[GFN1-xTB (tight binding)] MoSSe (P-6m2, No. 187), sheared by +2.25% between the [1-100] and [0001] axes (remark: doubtful: it relaxed to a cell whose proportions differ from the given one's by over 8%): calculated smallest direct gap = 0.569 eV
[HSE06@PBE] ReO3-type tungsten(VI) oxide, biaxially strained by -1.5% in the (001) plane: calculated smallest direct gap = 3.243 eV; vs experiment: unstrained WO3 (P21/c): smallest direct gap 3.5 eV (direct optical gap, photoelectrochemical)
[PBE0@PBE] B₂Nb₂SO₇ (Cm, No. 8): calculated smallest direct gap = 3.227 eV
[r2SCAN] InGaPSb (P3m1): calculated smallest direct gap = 0.323 eV